Computed values

crystal, space group, system, theory, remark, result
BaAsF, Cmcm, -1% biaxial strain in the (001) plane, PBEsol, doubtful, DOS within ~0.2 eV of E_F 0.157 states/eV per atom
CuLaO3, R-3c, -2.4% uniaxial strain along [0001], mBEEF, -, DOS within ~0.2 eV of E_F 0.259 states/eV per atom; E_strained − E_unstrained 5.337 meV atom⁻¹; axial stress under uniaxial loading (tensile positive) -5.517 GPa
ZrHf3CN2, I4mm, -, WC, -, DOS within ~0.2 eV of E_F 0.495 states/eV per atom
ScAu4Sn, P6/mmm, -, TASK, -, DOS within ~0.2 eV of E_F 0.345 states/eV per atom
Cu2Nb, Immm, -, PBEsol, -, DOS within ~0.2 eV of E_F 0.445 states/eV per atom; average Fermi velocity 4.368 10⁵ m/s
Al3PdAg2Zr3, P-62m, -, LDA, -, DOS within ~0.2 eV of E_F 0.525 states/eV per atom
Pd4Se, P-421c, "+3.6% uniaxial strain along [001], other dimensions held", PBEsol, -, DOS within ~0.2 eV of E_F 0.478 states/eV per atom; E_strained − E_unstrained 11.48 meV atom⁻¹; axial stress under uniaxial loading (tensile positive) 6.260 GPa
In3Na, I4/mmm, -, PBEsol, -, DOS within ~0.2 eV of E_F 0.428 states/eV per atom; average Fermi velocity 10.13 10⁵ m/s
RuNi3Al4, Im-3m, -, r2SCAN, -, DOS within ~0.2 eV of E_F 0.449 states/eV per atom
ZrY2P3, I4/mmm, -, BEEF-vdW, -, DOS within ~0.2 eV of E_F 0.271 states/eV per atom
In3Cu2, P-3m1, -, SCAN, -, DOS within ~0.2 eV of E_F 0.361 states/eV per atom
Mo3TaTi2, Cmmm, +1% uniaxial strain along [100], HSE06, -, DOS within ~0.2 eV of E_F 1.200 states/eV per atom
CuSbSn, P4/nmm, -, BEEF-vdW, doubtful, DOS within ~0.2 eV of E_F 0.332 states/eV per atom
SbRh3, Pm-3m, "+2.4% biaxial strain in the (001) plane, other dimensions held", r2SCAN, -, DOS within ~0.2 eV of E_F 0.496 states/eV per atom; average Fermi velocity 3.539 10⁵ m/s; E_strained − E_unstrained 25.71 meV atom⁻¹; average of the two in-plane principal stresses (tension taken as positive) 10.62 GPa
VMn2, I4/mmm, -, revTPSS, -, DOS within ~0.2 eV of E_F 1.118 states/eV per atom; average Fermi velocity 3.230 10⁵ m/s
RhTa2, I4/mcm, on the lattice of Ta2Co, vdW-DF-C09, -, DOS within ~0.2 eV of E_F 0.597 states/eV per atom
ZrTe2, R-3m, -0.5% biaxial strain in the (0001) plane, BEEF-vdW, -, DOS within ~0.2 eV of E_F 0.308 states/eV per atom; average Fermi velocity 4.469 10⁵ m/s; E_strained − E_unstrained 0.412 meV atom⁻¹; average of the two in-plane principal stresses (tension taken as positive) -0.290 GPa
MnCuGdGe2, I-4m2, -3.6% biaxial strain in the (100) plane, MVS, -, DOS within ~0.2 eV of E_F 0.396 states/eV per atom; spin polarisation in the vicinity of the Fermi level -38.42 %; maximum spin magnetic moment on a single atom 6.841 Bohr magnetons
Pd2ZrLa, P4/mmm, -, r2SCAN, -, DOS within ~0.2 eV of E_F 0.898 states/eV per atom; directionally averaged bare plasma frequency 4.896 eV; free-carrier plasma energy in the ab plane 5.354 eV; c-axis Drude plasma frequency 3.820 eV; ρ_0λ averaged over transport directions 10.68 10⁻¹⁶ Ω m²; in-plane ρ_0 × λ (⊥ c) 9.310 10⁻¹⁶ Ω m²
PdLi2Sb, F-43m, -, PBEsol, -, DOS within ~0.2 eV of E_F 0.308 states/eV per atom; average Fermi velocity 8.162 10⁵ m/s; directionally averaged bare plasma frequency 6.013 eV; ρ_0λ averaged over transport directions 11.56 10⁻¹⁶ Ω m²
SnCGeSi5, Pmm2, +2.25% shear strain between [001] and [010], GFN1-xTB (tight binding), -, DOS within ~0.2 eV of E_F 0.099 states/eV per atom; E_strained − E_unstrained 1.487 meV atom⁻¹; shear stress component 1.037 GPa
ZrLaBa2O6, C2/m, -1.6% uniaxial strain along [010], v2-sregTM, -, DOS within ~0.2 eV of E_F 1.076 states/eV per atom
L10 IrTa, -, -, mBEEF, -, DOS within ~0.2 eV of E_F 0.682 states/eV per atom; average Fermi velocity 6.787 10⁵ m/s
Sn3HgTe3Se, Amm2, -, PBEsol, -, DOS within ~0.2 eV of E_F 0.139 states/eV per atom; polycrystalline shear modulus in the Voigt-Reuss-Hill approximation 17.23 GPa; E_VRH 43.88 GPa; polycrystalline Poisson's ratio ν (Hill average) 0.274; longitudinal sound speed in the polycrystalline material 2.778 km/s; shear sound speed (polycrystalline) 1.551 km/s
In2CuAgAu2, P-4m2, -, PBEsol, -, DOS within ~0.2 eV of E_F 0.366 states/eV per atom
Bi2Pb3Ca2O2, P-4m2, -, r2SCAN+D3(BJ), -, DOS within ~0.2 eV of E_F 0.041 states/eV per atom
Ti2TaCu3, Pmmm, on the lattice of Ti2TaAl3, r2SCAN-L, -, DOS within ~0.2 eV of E_F 1.253 states/eV per atom
AlGa2Ir3, P4/mmm, -0.75% biaxial strain in the (001) plane, SCAN, "doubtful: the average over energy may be far from the value at the Fermi level itself, and can even change the other way", DOS within ~0.2 eV of E_F 0.338 states/eV per atom
AlGa2BSb4, P3m1, -, PBEsol, -, DOS within ~0.2 eV of E_F 0.056 states/eV per atom
Zn2C, P63/mmc, -, mBEEF, -, DOS within ~0.2 eV of E_F 0.323 states/eV per atom
Bi2HfBa, R-3m, -, rev-vdW-DF2, -, DOS within ~0.2 eV of E_F 0.232 states/eV per atom; average Fermi velocity 5.952 10⁵ m/s; polycrystalline shear modulus in the Voigt-Reuss-Hill approximation 24.23 GPa; E_VRH 61.72 GPa; elastic stiffness constant C11 74.38 GPa; elastic stiffness constant C12 22.57 GPa
Ir5Cd, P4/mmm, -, MS2, -, DOS within ~0.2 eV of E_F 0.919 states/eV per atom